r2SCAN run on Ag5Au4Sn (space group No. 2) finished: twice the first moment of the Eliashberg function α²F(ω) in r2SCAN = 33 meV², α²F-weighted log-average phonon energy from r2SCAN = 7.9 meV
r²SCAN, from the Fermi surface run on SrCa2Rh (space group No. 63) finished: mean plasma energy ħω_p = 2.99 eV
r²SCAN+rVV10 run on Pb4SiS6 (space group Cc) finished: modulus of elasticity in shear = 12 GPa, modulus of elasticity in tension = 32 GPa
r²SCAN, from the Fermi surface run on Li4Ta3TeO12 (space group No. 1) finished: mean plasma energy ħω_p = 1.80 eV
r²SCAN+rVV10 run on Ag2CdSiSeS3 (space group No. 31) finished: volume per atom = 22.7 Å^3/atom
Meep, on r²SCAN+rVV10 run on AsTeSe3 (space group No. 11) finished: wire-grid polarizer extinction ratio at 193 nm = 8.7 dB, pass-axis transmittance of the wire grid at 193 nm = 21 %
r2SCAN run on calcium squarate (space group No. 141) finished: calculated bandgap energy = 4.29 eV
r2SCAN run on CaFeF5 (space group No. 14) finished: mean free path above which phonons carry half of the heat at room temperature (Boltzmann transport, r²SCAN) = 7.0 nm, four-phonon contribution to the total scattering rate of heat-carrying phonons at room temperature (BTE, r2SCAN) = 24.5 %
Boltzmann equation in r²SCAN+U run on CaV2(AsO4)2F2 (space group No. 5) finished: κ_C/(κ_P + κ_C) at room temperature (r2SCAN+U phonon BTE) = 16.34 %, mean relative phonon linewidth at room temperature (BTE, r2SCAN+U) = 2.56 %
r2SCAN run on LaRh3P (space group No. 107) finished: modulus of elasticity in shear = 48 GPa, modulus of elasticity in tension = 132 GPa
phonons alone in r²SCAN, at 300 K run on SrLa4Ni6In11 (space group No. 65) finished: electron mean free path λ at room temperature (r2SCAN, with any SOC correction) = 7.6 nm, intrinsic (phonon-limited) resistivity ρ_e-ph at room temperature (r²SCAN plus SOC correction, if any) = 50.02 micro-ohm cm
Boltzmann equation in the hybrid HSE06 run on Ti2V4O9 (space group P-3c1) finished: proportion of lattice thermal conductivity due to interband phonon tunnelling at room temperature (Boltzmann transport, HSE06) = 5.20 %, mean fractional phonon linewidth ⟨Γ/ω⟩ at room temperature from HSE06 = 1.2 %
r2SCAN run on MnFe14Al (space group Cmmm), (111) surface finished: surface energy γ = 2.37 J/m²
a calculation of effective masses (r²SCAN on HSE06's structure, without spin-orbit coupling) run on anti-K2NiF4-type Ca4Bi2O finished: splitting between the spin-up and spin-down valence band maxima = 0.00 eV
r2SCAN run on BiMgO3 (space group P21/c) finished: modulus of elasticity in shear = 65 GPa, modulus of elasticity in tension = 168 GPa
Boltzmann equation in r²SCAN run on spinel zinc thioaluminate finished: relative coherence contribution to the lattice thermal conductivity at room temperature (BTE, r2SCAN) = 4.75 %, lattice thermal conductivity anisotropy ratio κ_max/κ_min at room temperature (BTE, r2SCAN) = 1.00, r2SCAN phonon thermal conductivity κ_ph in the direction of poorest heat conduction at room temperature = 11.8 W/m-K, average phonon linewidth-to-frequency ratio at room temperature from the Boltzmann transport equation with r2SCAN = 1.42 %, average lattice thermal conductivity at room temperature from the Boltzmann transport equation with r2SCAN = 11.78 W/m-K